Simulation summary

At the DFT (r2SCAN) level, WTiO4 [Pmn21] (+1% biaxial strain in the (001) plane) shows a longest distance from Ti to its first shell of neighbours of 2.052 Å and a strain normal to the (001) plane of -1.253 %.
At the DFT (PBEsol) level, WTi$_{3}$O$_{8}$ [#10] (at 5 GPa) shows a longest distance from Ti to its first shell of neighbours of 1.988 Å and a change in volume of -2.011 %.
At the DFT (PBE) level, zirconium titanate [#65] (+2% biaxial strain in the (001) plane) shows a longest distance from Ti to its first shell of neighbours of 2.022 Å and a strain normal to the (001) plane of -1.206 %.
At the DFT (PBE) level, ZrTiSi$_{4}$ [#22] (-0.8% uniaxial strain along [010]) shows a longest distance from Ti to its first shell of neighbours of 3.293 Å and a mean transverse strain of 0.070 %.
According to DFT (PBEsol), FeB-type titanium monosilicide (-1.5% biaxial strain in the (010) plane) has a longest distance from Ti to its first shell of neighbours of 2.698 Å and a strain normal to the (010) plane of 1.031 %.
At the DFT (PBEsol) level, Hf$_{3}$Ti$_{2}$NbN$_{6}$ [#38] (+3% uniaxial strain along [100]) shows a longest distance from Ti to its first shell of neighbours of 2.270 Å and a mean transverse strain of -0.446 %.
According to DFT (PBE), titanium orthosilicate [#5] (+0.5% biaxial strain in the (100) plane) has a longest distance from Ti to its first shell of neighbours of 1.821 Å.
According to DFT (PBE), BaPbTi$_{2}$O$_{6}$ [#25] (-1.5% biaxial strain in the (100) plane) has a longest distance from Ti to its first shell of neighbours of 2.005 Å and a strain normal to the (100) plane of 1.118 %.
According to DFT (PBEsol), TiSi$_{2}$O$_{6}$ [#5] (+0.5% biaxial strain in the (100) plane) has a longest distance from Ti to its first shell of neighbours of 1.806 Å and a strain normal to the (100) plane of -0.131 %.
According to DFT (PBEsol), TiNbGe$_{2}$ [#38] has a longest distance from Ti to its first shell of neighbours of 3.058 Å.
At the DFT (PBEsol) level, Ti$_{3}$Mn$_{3}$InSb [#38] (+2.4% biaxial strain in the (001) plane) (remark: doubtful) shows a longest distance from Ti to its first shell of neighbours of 3.170 Å and a strain normal to the (001) plane of -1.596 %.
At the DFT (PBEsol) level, HfWTi$_{2}$O$_{8}$ [#25] (-0.75% biaxial strain in the (001) plane) shows a longest distance from Ti to its first shell of neighbours of 2.017 Å and a strain normal to the (001) plane of 1.261 %.
According to DFT (PBEsol), TiVSi$_{2}$ [#71] has a longest distance from Ti to its first shell of neighbours of 2.801 Å.
According to DFT (PBE), titania [#62] (+2% biaxial strain in the (010) plane) has a longest distance from Ti to its first shell of neighbours of 2.040 Å and a strain normal to the (010) plane of -1.594 %.
According to DFT (r2SCAN), TiRu3Al6 [Amm2] (-1% biaxial strain in the (010) plane) has a longest distance from Ti to its first shell of neighbours of 3.077 Å and a strain normal to the (010) plane of 0.632 %.
According to DFT (PBE), Pb$_{2}$HfTiS$_{6}$ [#25] (at 2 GPa) has a longest distance from Ti to its first shell of neighbours of 2.480 Å and a change in volume of -7.575 %.